Calculated properties

At the v2-sregTM level, a freestanding sheet of InSiS3 shows an ionization potential of 6.16 eV.

At the HSE06 level, the (001) facet of orthorhombic Ra2PdO3 (radium palladium oxide) [Immm] (13.5 Å film) shows an ionization potential of 2.85 eV.

At the PBEsol level, the (100) facet of orthorhombic BiAlO3 (bismuth aluminum oxide) [Pnma] (8.1 Å film) shows an ionization potential of 5.64 eV.

At the PBEsol level, a (010)-cut slab of Li2TlCl3 (lithium thallium chloride) (about 8 Å thick (on the ordered crystal's own axes), with Cs for the outermost Tl) shows an ionization potential of 5.76 eV.

According to HSE06, substitutional Bi on the Se site in a sheet of ordered SnS1.5Se0.5 (1 in 6) (remark: doubtful) has an ionization potential of 6.42 eV.

According to PBEsol, the (11-20) facet of rhombohedral MgSnO3 (magnesium metastannate) [R3c] (5.3 Å film) has an ionization potential of 6.46 eV.

At the vdW-DF3-opt2 level, the (11-20) surface of LiBaP [P63/mmc] (9.0 Å film) shows an ionization potential of 3.15 eV.

According to rVV10, a freestanding sheet of monoclinic TaMo3ReS10 (tantalum molybdenum rhenium sulfide) [Cm] (2 layers) (remark: doubtful) has an ionization potential of 5.23 eV.

According to HSE06, a (100)-cut slab of BeCN2 (about 9 Å thick (on the ordered crystal's own axes)) has an ionization potential of 6.83 eV.

According to r2SCAN, the (110) facet of triclinic ZnTiO3 (zinc metatitanate) [P-1] (11.7 Å film) has an ionization potential of 6.31 eV.

At the HISS level, the (100) facet of orthorhombic Ba2HgAsBi [Cmc2_1] (9.6 Å film) shows an ionization potential of 3.61 eV.

According to r2SCAN, the (010) facet of monoclinic SnPb4SSe4 [C2/m] (8.5 Å film) has an ionization potential of 4.55 eV.